Calculations on the point defect Cd_Zn in cubic F₃RbZn (1/8 substitution) with HSE06@PBE yield a computed largest energy gap near the Fermi level of 5.985 eV and a computed E_gap (HOMO-LUMO) of 5.985 eV. Calculations on L12 Co₃Ti in Pm3̄m with GGA-PBE yield a density of states within about 0.2 eV of the Fermi energy of 1.270 states/eV per atom, an average Fermi velocity of 2.352 10⁵ m/s, a spin polarization near EF of -45.25 % and a largest on-site spin moment of 0.976 μB. Calculations on a (112̄0)-oriented surface of Al₂CO in P6̄m2 (8.6-Å-thick slab) with HSE06@PBE yield a conduction band minimum below the vacuum level of 2.37 eV. Calculations on the (110) surface of Li2ClF in P4/mmm (9.5 Å film) with GGA-PBE (remark: doubtful: the cells may differ in a second way, such as a distortion that only some of them made, so their differences needn't come from the stated change) yield a surface energy σ of -0.18 J/m². With rev-vdW-DF2, we obtain for O₂SbTl in P4mm (ε_biaxial = -2.25%, strain plane (001) in the ordered-cell basis) a lattice parameter along the a axis of 3.715 Å. With SevenNet-l3i5 (machine-learned potential), we obtain for MoW₂O₉ (molybdenum tungsten oxide) in Cmmm an incompressibility of 157 GPa. With GGA-PBEsol, we obtain for the point defect Bi_Te in marcasite FeTe₂ (1/16 substitution) a density of states within about 0.4 eV of the Fermi energy of 0.389 states/eV per atom. With MACE-MPA-0 (machine-learned potential), we obtain for O₄SiSn in Pmmm a polycrystalline shear modulus in the Voigt-Reuss-Hill approximation of 112.5 GPa, a Hill-averaged Young's modulus of 286.6 GPa, a Hill-averaged Poisson ratio of 0.274, a longitudinal sound velocity vl (polycrystalline) of 8.042 km/s, a polycrystalline transverse sound velocity of 4.485 km/s and a Debye temperature ΘD from the average sound velocity of 680.3 K.